Simulation summary

Within DFT (r2SCAN), Mn4AlC2As (11-20) [P-6m2, no. 187] (4.4 Å thin film) (remark: doubtful: the cells may be in different spin or electronic states, so their differences needn't come from the stated change) is found to have a work function of 4.60 eV.